Calculated properties

With r²SCAN+rVV10, we obtain for the band of the Si-O stretch of OH bonded to Si (mixed with the bend of OH bonded to Si; motion of the slab's own bonds; the higher in wavenumber of 2 such; one mode per cell) at the reacting site before the step O-H* + SiMe3(NMe2) → O-SiMe2(NMe2)* + CH4 on a-SiO2 (4.1 OH/nm²) (A_cell = 1.5 nm²) (remark: such values missed their lab check in r2SCAN+rVV10; one small patch, and a learned potential made the glass) a wave number (harmonic) of 1063 cm-1.